Calculations on a (10-10) film of RhPdAs (about 11 Å thick (on the ordered crystal's own axes), with Cu for the outermost Pd) with DFT (r2SCAN) yield a density of states within about 0.2 eV of the Fermi level of 0.410 states/eV per atom. With DFT (r2SCAN), we obtain for the point defect Co_Pd in monoclinic CaPdSi (P21/c) (1 in 8) a lattice constant a of 5.928 Å, a lattice constant b of 5.800 Å, a lattice constant c of 7.670 Å, a mean distance from the doped site to its 3 nearest neighbours of 2.241 Å and a change in volume per atom of -0.171 %. With DFT (r2SCAN), we obtain for a (010)-oriented surface of orthorhombic MgZr3Pt2PdIn2 (Amm2) (19.6 Å film) a mean distance to the nearest neighbour of 2.717 Å, a distance between the film's outermost nuclei of 17.89 Å and a shortest distance between two atoms of 2.588 Å. Calculations on a (110)-oriented surface of orthorhombic IrRh (Pmmn) (6.6 Å film) with DFT (LDA) (remark: doubtful: it includes the strain energy of another functional's geometry) yield a surface energy of 2.95 J/m2. Calculations on rhombohedral Sc4RuRh2Sn (R-3m) with DFT (r2SCAN) yield a lattice constant a of 4.632 Å and a lattice constant c of 23.16 Å. With DFT (r2SCAN), we obtain for the neutral point defect P_Mo (site 3 of 4) in triclinic TaWMo4P6 (P1) (36-atom cell) a density of states within about 0.4 eV of the Fermi level of 0.413 states/eV per atom. With hybrid DFT (HSE06), we obtain for the neutral point defect Mg_Co in cubic MgVRuCo (F-43m) (32-atom cell) (remark: doubtful: the average over energy may be far from the value at the Fermi level itself, and can even change the other way) a density of states within about 0.4 eV of the Fermi level of 0.199 states/eV per atom. With HISS, we obtain for a (100)-oriented surface of tetragonal Ag2GaBS4 (I-4) (11.0 Å film) an electron affinity of 4.11 eV. Calculations on In5Sn2Bi4 (P2/m) with rMGGAC yield a calculated band gap of 0.00 eV. Calculations on the neutral point defect v_Se (site 5 of 8) in monoclinic ordered Sn0.125Ge0.875Se (Pm) (32-atom cell) with hybrid DFT (HSE06) yield a calculated widest gap near the Fermi level of 0.780 eV and a calculated gap between filled and empty levels of 0.780 eV. With DFT (r2SCAN), we obtain for the neutral point defect v_Br in trigonal RbScHgBr6 (P312) (27-atom cell) a net spin moment of the cell of 1 μB and a largest spin moment on one atom of 0.387 μB. With r2SCAN+SOC, we obtain for the neutral point defect v_Sr in orthorhombic SrAgIn2 (Cmcm) (32-atom cell) a density of states within about 0.4 eV of the Fermi level of 0.390 states/eV per atom. Calculations on the neutral point defect Sr_Bi in monoclinic SrAuBiSe3 (P21/m) (24-atom cell, from the pure elements) with MACE-MPA-0 (machine-learned potential) yield a formation energy of -2.98 eV. With BEEF-vdW, we obtain for a (11-20) thin film of FrLuSe2 (about 8 Å thick (on the ordered crystal's own axes), with Rb for the outermost Fr) an ionization potential of 4.57 eV. With TM, we obtain for tetragonal Ba2LiAg3In4 (P-4m2) a calculated band gap of 0.00 eV. Calculations on a (11-20)-oriented surface of rhombohedral ordered Ga1.5Al0.5NP (R3m) (8.8 Å film) with vdW-DF3-opt2 yield an ionization potential of 5.27 eV. Calculations on a (100)-oriented surface of tetragonal Ga2AlNP2 (I-4m2) (5.5 Å film) with HISS yield an ionization potential of 5.85 eV. Calculations on Zn5SeTe4 (Cm) with DFT (PBEsol) yield an electron effective mass of 0.09 m_e. With DFT (r2SCAN), we obtain for the neutral point defect Ca_La in hexagonal CaLaPt4Sn2 (P-6m2) (32-atom cell, from the pure elements) a formation energy of 0.79 eV. Calculations on orthorhombic Ti2Ni3 (Cmcm) with DFT (r2SCAN) yield a volume of 12.6 Å³/atom. With DFT (PBEsol), we obtain for the neutral point defect Cu_i in hexagonal Lu2O2Se (P63/mmc) (30-atom cell) a calculated widest gap near the Fermi level of 1.447 eV and a calculated gap between filled and empty levels of 0.000 eV. Calculations on the neutral point defect v_F in rhombohedral SrPdF6 (R-3) (32-atom cell, from the pure elements) with DFT (r2SCAN) yield a formation energy of 2.64 eV. With DFT (LDA), we obtain for the point defect Li_Mg in tetragonal BaMg2Ge2 (I4/mmm) (1 in 10) a density of states within about 0.4 eV of the Fermi level of 0.331 states/eV per atom. Calculations on a 2D sheet of orthorhombic ZrSnSe4 (Cmc21) (1 layer) with r2SCAN+D3(BJ) yield a hole mass (harmonic mean over directions) of 0.478 m_e. With DFT (LDA), we obtain for a (001)-oriented surface of orthorhombic CaPtH4 (Immm) (10.2 Å film) an electron affinity of 4.86 eV. Calculations on the (0001) surface of Mn3Fe2Co2 (R-3m) (13.9 Å film) with DFT (PBEsol) yield a work function of 4.98 eV. With PET-OMAD-S (machine-learned potential), we obtain for the point defect Bi_Sn (next to 2 S and 4 Se) in triclinic ordered Pb2SnS1.5Se1.5 (P1) (1 in 4) a substitution energy of 0.42 eV. Calculations on the neutral point defect v_As (3-fold site) in rhombohedral As3Se2 (R-3m) (35-atom cell) with HSE06+D3(BJ) yield a density of states within about 0.4 eV of the Fermi level of 0.300 states/eV per atom. Calculations on the point defect Rh_Co in tetragonal La5CoSn (P4/mmm) (1 in 4) with DFT (PBEsol) yield a substitution energy of -1.23 eV. With r2SCAN+D3(BJ), we obtain for a sheet of WMoS3Se (P2/m) (1 layer) an electron effective mass of 0.40 m_e. With PET-OMat-S (machine-learned potential), we obtain for a (110)-oriented surface of cubic BaSrAgBi (F-43m) (8.6 Å film) a surface energy of 0.40 J/m2. Calculations on double perovskite Ba2HoNbO6 with r2SCAN-L yield a magnetic moment of 0.40 μB/atom.